DFT results

crystal & case & functional & remark & result \\
\hline
a-O-In-Ga-Zn (14.3 at.% In, 14.3 at.% Ga and 14.3 at.% Zn, balance O) & Va_Ga, mean over sites & HSE06 & this method failed its lab check; a learned potential made the glass & transition level above valence band (-1/-2) 2.04 eV; transition level below conduction band (-1/-2) 0.65 eV; transition level above valence band (-2/-3) 1.50 eV; transition level below conduction band (-2/-3) 1.19 eV; transition level above valence band (-1/-3) 1.77 eV; transition level below conduction band (-1/-3) 0.92 eV \\
Al$_{42.86}$N$_{14.29}$O$_{42.86}$ glass & point defect $\mathrm{C_{O}}$, ⟨…⟩ over sites & HSE06 & this method failed its lab check in oxides; a learned potential made the glass & transition level above valence band (0/-2) 2.80 eV; transition level below conduction band (0/-2) 1.77 eV; transition level above valence band (+2/-1) 2.22 eV; transition level below conduction band (+2/-1) 2.35 eV \\
Hf$_{33.33}$O$_{66.67}$ glass & point defect $\mathrm{Sr_{Hf}}$, ⟨…⟩ over sites & r2SCAN & the same calculation in HSE06 failed its lab check; a learned potential made the glass & transition level above valence band (0/-1) 1.14 eV; transition level above valence band (-1/-2) 0.52 eV; transition level above valence band (0/-2) 0.83 eV \\
Si$_{36.36}$N$_{18.18}$O$_{45.45}$ glass & point defect $\mathrm{Cl_{i}}$, ⟨…⟩ over sites & HSE06 & this method failed its lab check in oxides; a learned potential made the glass; HSE06 spreads holes too much in silica & transition level above valence band (+1/0) 1.05 eV; transition level below conduction band (+1/0) 4.41 eV; transition level above valence band (0/-1) 1.46 eV; transition level below conduction band (0/-1) 3.99 eV \\
Zr$_{33.33}$O$_{66.67}$ glass & point defect $\mathrm{C_{O}}$, ⟨…⟩ over sites & HSE06 & this method failed its lab check; a learned potential made the glass & transition level above valence band (+2/-2) 3.17 eV; transition level below conduction band (+2/-2) 2.04 eV \\
Al$_{25}$Hf$_{12.5}$O$_{62.5}$ glass & point defect $\mathrm{O_{i}}$, ⟨…⟩ over sites & HSE06 & this method failed its lab check; a learned potential made the glass; the carrier often lies away from the defect & transition level above valence band (+1/0) 1.00 eV; transition level below conduction band (+1/0) 4.73 eV \\
Al$_{40}$O$_{60}$ glass & point defect $\mathrm{P_{O}}$, ⟨…⟩ over sites & r2SCAN & the same calculation in HSE06 failed its lab check; a learned potential made the glass & transition level above valence band (+1/0) 1.89 eV; transition level above valence band (0/-1) 2.36 eV; transition level above valence band (+1/-1) 2.13 eV \\
La$_{40}$O$_{60}$ glass & point defect $\mathrm{H_{O}}$, ⟨…⟩ over sites & HSE06 & this method failed its lab check; a learned potential made the glass & transition level above valence band (+1/0) 4.16 eV; transition level below conduction band (+1/0) 0.56 eV \\
Al$_{25}$Si$_{12.5}$O$_{62.5}$ glass & point defect $\mathrm{H_{i}}$, ⟨…⟩ over sites & r2SCAN & the same calculation in HSE06 failed its lab check; a learned potential made the glass & transition level above valence band (+1/0) 4.12 eV; transition level above valence band (0/-1) 1.77 eV; transition level above valence band (+1/-1) 2.94 eV \\
amorphous Ta2O5 & Cl on O's site, mean over sites & HSE06 & this method failed its lab check; a learned potential made the glass & transition level above valence band (+1/0) 4.55 eV; transition level below conduction band (+1/0) 0.34 eV \\
Al$_{28.57}$Mg$_{14.29}$O$_{57.14}$ glass & point defect $\mathrm{Cl_{O}}$, ⟨…⟩ over sites & r2SCAN & the same calculation in HSE06 failed its lab check; a learned potential made the glass & transition level above valence band (+1/0) 4.07 eV; transition level above valence band (0/-1) 3.53 eV; transition level above valence band (+1/-1) 3.80 eV \\
Si$_{33.33}$O$_{66.67}$ glass & point defect $\mathrm{Ag_{Si}}$, ⟨…⟩ over sites & HSE06 & this method failed its lab check; a learned potential made the glass; HSE06 spreads holes too much in silica & transition level above valence band (0/-1) 2.43 eV; transition level below conduction band (0/-1) 5.06 eV; transition level above valence band (-1/-2) 4.71 eV; transition level below conduction band (-1/-2) 2.78 eV \\